Calculated properties

Within r2SCAN+rVV10, Ag3 K1 Se4 Ti1 [P4̄3m] is found to have a mass per unit volume of 4.72 g/cc, a decomposition energy (negative if stable) of 35 meV/atom and a cohesive energy of 3.65 eV atom⁻¹.

Cr3 Mn1 V6 [P2₁/m] was studied in r²SCAN, where its mass per unit volume equals 6.75 g/cc, its decomposition energy (negative if stable) equals 23 meV/atom, its cohesive energy equals 4.19 eV atom⁻¹ and its electronic density of states at the Fermi level N(EF) equals 0.74 per eV per atom.

Within r²SCAN, Ce1 Ga1 Ni1 [Pnma] is found to have a mass per unit volume of 8.11 g/cc, a decomposition energy (negative if stable) of 26 meV/atom, a cohesive energy of 4.40 eV atom⁻¹ and an electronic density of states at the Fermi level N(EF) of 1.18 per eV per atom.

In the lab, Bi (R-3m) shows a density of 9747 kg/m³, or 9.747 g/cm³ and a cohesive energy of 209.2 kJ/mol (sublimation enthalpy, 298 K). Within r2SCAN+rVV10, rhombohedral Bi [R3̄m] (spin-unpolarized) is found to have a mass per unit volume of 9.77 g/cc, a cohesive energy of 2.55 eV atom⁻¹ and an electronic density of states at the Fermi level N(EF) of 0.075 per eV per atom.

Within r²SCAN, Na1 Nd1 O6 Ti2 [Pmc2₁] is found to have a mass per unit volume of 5.22 g/cc and a decomposition energy (negative if stable) of -25 meV/atom.

Within r²SCAN, Ba2 Bi1 Ga11 O20 [Cm] is found to have a mass per unit volume of 5.82 g/cc, a decomposition energy (negative if stable) of 7 meV/atom and a cohesive energy of 4.96 eV atom⁻¹.

Within vdW-DF3-opt2, Ge1 Se3 Si1 [C2/m] is found to have a mass per unit volume of 4.55 g/cc and a decomposition energy (negative if stable) of 48 meV/atom.

Within r²SCAN, Cu9 Si4 Sr1 [I4/mcm] is found to have a mass per unit volume of 6.80 g/cc, a decomposition energy (negative if stable) of -59 meV/atom, a cohesive energy of 4.21 eV atom⁻¹ and an electronic density of states at the Fermi level N(EF) of 0.16 per eV per atom.